First-principles data

Si dangling bond back-bonded to three Si atoms near the HfO2/Si(001) interface, 0.6 Å into the Si from interface 1, the upper (001) face of Si against HfO2, total charge 0, reaction: Si-H → bare Si + H on a nearby anion by HISS + transition-state theory with a kT/h prefactor (remark: one path at one site in one model; the same calculation in HSE06 missed its lab check) -> log10 of the ZPE-corrected forward rate constant in s⁻¹ at 125 °C -0.4, log10 of the ZPE-corrected forward rate constant in s⁻¹ at 400 °C 5.3
near-interface As dangling bond backed by Al, Ga and In (one each) in an Al2O3 on As-terminated In0.5Ga0.5As(001) stack, 1.1 Å into the In0.5Ga0.5As from interface 1, the upper As-terminated (001) face of In0.5Ga0.5As against Al2O3, total charge 0, reaction: As-H + H′2 → As-H′ + HH′ by r2SCAN+rVV10 + transition-state theory with a kT/h prefactor (remark: one path at one site in one model; an end point may not be fully relaxed; more than one step, with one saddle converged; not checked against measurements) -> log10 of the ZPE-corrected forward rate constant in s⁻¹ at 125 °C 5.5, log10 of the ZPE-corrected forward rate constant in s⁻¹ at 400 °C 8.8